Calculated properties

Calculations on a V_O defect in the vicinity of the interface between a-Al₂O₃ and the (112̄0) surface of ZnO (5.5 Å into the ZnO from interface 1, total charge 0, reaction: the O vacancy + H2 → 2 H on its cations) with RPBE + transition-state theory with a kT/h prefactor (remark: one path at one site in one model; not checked against measurements) yield a log10 of the zero-point-corrected forward rate per second (at 125 °C) of 7.4, a log10 of the zero-point-corrected forward rate per second (at 400 °C) of 9.9, a log10 of the zero-point-corrected reverse rate per second (at 125 °C) of -2.7 and a log10 of the zero-point-corrected reverse rate per second (at 400 °C) of 3.9.

With LDA, we obtain for wurtzite ZnO doped with Zr (4.17% of cation sites), charge-compensated by cation vacancies (4.17% of cation sites) (stress-free, Zn₄₄Zr₂O₄₈ SQS supercell, one configuration) (remark: not checked against measurements) a longitudinal sound speed along c at open circuit of 5.79 km/s.

With r2SCAN on r2SCAN+rVV10 geometries, we obtain for a C atom (in C5H7O2; bonded to H and 2 C) of reacted acetylacetone (enol) (split into C5H7O2 (on Zr) and H (on O)) on ZrO₂(001) (monoclinic, hydroxylated, bridging OH at 7.5 nm⁻²) (coverage 0.93 × 10¹⁴ cm⁻²) (remark: other products may be lower) a Bader charge of C (ground state) of 0.13 e, a Bader charge of C (with the core hole, counting its charge) of -1.25 e and an adsorbate's gain of Bader electrons with the core hole (which overstates the charge transfer) of 0.13.

Calculations on Ti substituting for Al at the coincidence interface of Al-terminated θ-CuAl2(001) with two sheets of graphene (Al-site substitution (most open site), one solute atom every 1.08 nm², 3:20 lattice match of surface cells, rotated 15°, graphene under 3.5% and -0.4% strain) with r2SCAN+rVV10 (remark: not checked against measurements; an idealized interface, with no sites tried inside the graphene) yield a segregation energy from a substitutional site in bulk CuAl2 (negative if bound) of 0.63 eV.

With RPBE at r2SCAN's lattice, we obtain for the C_Al–C_Al complex in α-alumina (R3̄c, No. 167) (charge -2, Ci symmetry, local vibrational mode: the 3rd highest of 5, shared by the defect's C and C) (remark: its lab check passed, but had no case like this) a harmonic wavenumber of 1341 cm-1.

Calculations on the band of the rock of CH3 bonded to O (mixed with the bend of OH bonded to Si; 7 modes per cell) at the reacting site before the step O-H* + O-Hf(OMe)3* → (O)2Hf(OMe)2* + MeOH (earlier: Hf(OMe)4 monomer binds at O-H and loses OMe as MeOH) on a-SiO₂ surface at a coverage of 4.1 OH/nm² (1.5 nm² supercell) with PBEsol (remark: not checked against measurements; one small patch, and a learned potential made the glass) yield an infrared intensity (per cell, field normal to the surface) of 210 km/mol.

With RPBE//rev-vdW-DF2, we obtain for the decomposition of CH₂C* to CHC* + H* over aluminum-terminated Al₃Ti(110) with preadsorbed carbon (10.7 atoms/nm²) (1.4 nm² surface supercell) (remark: the layer has a lower arrangement that the search missed; the surface itself rearranges; counts from the reactant's rearranged layer; may include a further rebuilding of the surface) an energy of the transition state less that on the clean surface, both relative to the gas of -1.27 eV.

With transition-state theory on RPBE with r2SCAN+rVV10's prefactor, we obtain for Ag/Os(0001) (single adatom) (remark: the same calculation in r2SCAN+rVV10 missed its lab check on barriers; only a scale, as the barrier is under 3 kT) a rate per path of hopping in the easiest direction (25 °C) of 7.5e+10 s⁻¹, a rate per path of hopping in the easiest direction (100 °C) of 1.3e+11 s⁻¹, a rate per path of hopping in the easiest direction (250 °C) of 2.4e+11 s⁻¹ and a rate per path of hopping in the easiest direction (400 °C) of 3.5e+11 s⁻¹.

Calculations on the gas-phase dissociative electron attachment e⁻ + LaEt2(OH) → LaEt(OH)⁻ + C2H5 with CCSD(T)//ωB97X-D3(BJ) (remark: not checked against measurements) yield a thermochemical threshold energy at 0 K of 1.76 eV.

Calculations on a Cr_Nb center in niobium (Im3̄m, No. 229) with r2SCAN (remark: not checked against measurements) yield a solution energy (against bulk Cr) of 0.51 eV.

With r2SCAN with a full core hole, we obtain for an O atom (neighbours Ga at 1.78 Å (which has 4 O), Ga at 1.83 Å (5 O)) in Ga₂O₃ in the amorphous phase (defect-free quenched configuration #7, spectral broadening 1 eV, measured ZnO peak used as the energy calibration standard) (remark: such values missed their lab check; a learned potential made the glass) an onset of the O K-edge absorption (where the cross-section reaches 0.25 Mb) of 532.07 eV, a centroid of the O K-edge absorption (over 528 to 548 eV) of 538.25 eV, a peak energy of the O K-edge absorption (1st of 3 peaks) of 534.6 eV, a peak energy of the O K-edge absorption (2nd of 3 peaks) of 536.6 eV and a peak energy of the O K-edge absorption (3rd of 3 peaks) of 540.7 eV.

Calculations on Mg and Hf co-doped wurtzite AlN (8.33% and 8.33% of cation sites, respectively) ((0001) film, -1% biaxial strain, Al₄₀Mg₄Hf₄N₄₈ SQS cell, homogeneous polarization switching via the h-BN-like structure) with r2SCAN (remark: the same calculation in r2SCAN+rVV10 missed its lab check; real films switch at far lower fields) yield an intrinsic coercive field from the path's steepest slope (forward) of 33.9 MV/cm and an intrinsic coercive field from the path's steepest slope (backward) of 32.9 MV/cm.

With RPBE//rev-vdW-DF2, we obtain for the reaction Cu(P(CH3)3)(acac)* + H* → Cu(P(CH3)3)* + Hacac* on Al/Cu-terminated η2-CuAl(001) (axes b < c < a) (Hacac: acetylacetone (enol), acac: acetylacetonate) (remark: the path's real top is probably higher; only an estimate, as no saddle converged) an activation barrier from the separately adsorbed reactants of 1.47 eV.

With r2SCAN+rVV10 on rev-vdW-DF2 geometries, we obtain for an ordered monolayer of the carboxylic acid C12H25NO2 (R-COOH → RCOO* + ½ H2, R = 11-aminoundecyl) on bare (110)-oriented molybdenum surface (molecules packed at 3.58 per nm², 1 to a cell) (remark: not checked against measurements) a work function of the uncoated surface of 4.76 eV.

Calculations on Bi on Ge's site next to C on Ge's site in diamond-cubic Ge (Fd-3m) (at the measured lattice, charge +1, C3v symmetry, local vibrational mode: the highest of 2, 2-fold degenerate) with PBEsol yield a harmonic wavenumber (64-site cell, one k-point) of 539 cm-1.

Calculations on a free-standing 0.61 nm diameter [111] nanowire of HfN (Fm-3m) (20 atoms per repeat, as Hf10N10, in a competing spin state with moments of up to 0.2 μB that sum to 1.58 μB) with r2SCAN (remark: partly reconstructed from the ideal cut; magnetic here, unlike the bulk, perhaps spuriously) yield a relative energy per 20-atom cell (above its spin state with moments of up to 0.18 μB that sum to 0.79 μB) of 0.076 eV.

Calculations on a Si dangling bond (backed by two Si and one O) with added O near the interface of HfO2/SiO2 on Si(001) (interface 1 (SiO₂ on the upper Si(001) face), 0.6 Å into the Si) with r2SCAN (remark: one site in one model; the site was built around H, so may be tight; a lower structure may be missing; the passivant also bonds to other atoms; the defect moves or rebonds away from this site; not checked against measurements) yield a passivation reaction energy (negative if exothermic) exchanging atoms with O2 molecules (Fermi level at mid-gap of Si) of -3.91 eV and a passivation reaction energy (negative if exothermic) from H2O, releasing H2 (Fermi level at mid-gap of Si) of -1.43 eV.

With r2SCAN, we obtain for N_O + H near the interface of amorphous Al₂O₃ on amorphous InGa₃Zn₂O₈ (at a depth of 0.2 Å in amorphous InGa₃Zn₂O₈ from interface 1) (remark: one site in one model; a metastable level in HSE06; the glass itself may hold the carrier; the passivant doesn't stay bonded at the defect; includes a wider rearrangement of the stack; its depth differs with its charge; the same calculation in HSE06 missed its lab check) a transition level above valence band of amorphous InGa3Zn2O8 (+2/+1) of 0.91 eV.

With r2SCAN+rVV10, we obtain for a top Al atom (originally bonded to 6 F) carrying 2 CF3COO (the surface has 2 F fewer) on 6-fold site of α-AlF₃(011̄2) (surface unit cell of 1.92 nm²) (remark: a state may be metastable) a Bader charge of the Al atom of 2.65 e, a total Bader charge of the ligands of -1.71 e, an outward displacement of the Al atom of -0.06 Å, a length of the Al atom's shortest bond to the surface of 1.78 Å and a number of the Al atom's remaining bonds to the surface of 4.

Calculations on the P_Si–Vac_Si complex in zinc-blende Si₀.₅Ge₀.₅ (ordered compound, not a random alloy, M_tot(q = -2) = 1 μB, M_tot(q = -3) = 0 μB) with DD-r2SCAN + one-dimensional multiphonon theory with HSE06 coupling (remark: the same atoms are lower as another defect; such values missed their lab check badly, and real capture can be far faster) yield a direct multiphonon capture cross-section at 300 K (electron capture at charge -2) of 6e-19 cm².

Calculations on the reaction Ta-O + CH3OH → Ta-OCH3 + H-O of one molecule with one Ta-O bond in Ta₂O₅ glass (site selected as typical, Ta–O distance 1.84 Å, first shell of 6 O for the attacked Ta and 2 Ta for the leaving O, Ta–O–Ta = 145°) with r2SCAN+rVV10 (remark: barely checked against measurements; a learned potential made the glass; other bonds change too; probably about 0.2 eV too low, to judge by coupled cluster on molecules; the search is unsure in glasses with a metal; includes the molecule's move from another atom, where it may react more easily; the attacked bond doesn't fully break; a higher saddle may lie on the way; the search may have missed a lower form) yield an activation barrier (from the molecule's lowest state beside the bond) of 1.37 eV.

Calculations on W_Hf near the a-HfO₂/monolayer WS₂ interface (2.2 Å into the amorphous HfO2 from interface 1, at a site bonded to 7 O, Fermi level at the VBM of monolayer WS2, against bcc W and hcp Hf) with r2SCAN+rVV10 (remark: one site in one model; not converged with the cell's size; its depth differs with its charge; not checked against measurements) yield a formation energy (charge +2) of 2.53 eV and a formation energy (charge +1) of 4.10 eV.

With RPBE//rev-vdW-DF2, we obtain for the surface reaction AlH(CH₃)₂Cl_ads → AlH(CH₃)Cl_ads + CH₃_ads on NiAl(100), Al termination (remark: a bond is so stretched that an adsorbate may be little more than its pieces; the path may not begin at the reactant's pose; no saddle, as the path falls straight to the products; the top lies below the separated reactants or products) an energy of the proposed path's top above the adsorbed reactant of -0.04 eV.

With r2SCAN on r2SCAN+rVV10 geometries, we obtain for Ba in place of Al at the 180° domain wall on (11-20) in wurtzite AlN (the armchair inversion boundary, charge -1, one defect per 107 Å² of wall, wall moving held flat) (remark: not checked against measurements; uncorrected for its images' field, which can attract the wall) a barrier for the wall to step through the defect (easier direction) of 2.125 eV, a barrier for the wall to step through the defect (harder direction) of 2.126 eV, a highest overall climb for the wall to pass the defect (easier direction) of 2.539 eV and a highest overall climb for the wall to pass the defect (harder direction) of 2.539 eV.